DFT results

crystal, system, theory, remark, A_iso(⁶⁹Ga) [MHz], ⁶⁹Ga anisotropic hyperfine parameter b (A∥ = a + 2b) [MHz]
hexagonal GaN, "Ca-As pair (Ca_Ga–As_N), charge +2, spin 1/2, about C1 symmetry, nucleus: Ga with 3 N at 1.90 to 1.94 Å and 1 As at 2.38 Å, 2.38 Å from the atom with the most spin", r²SCAN on HSE06 geometries, the isotropic part lacks core polarization; in a test radical the isotropic part was over 25% off the all-electron value, -7.41, 16.2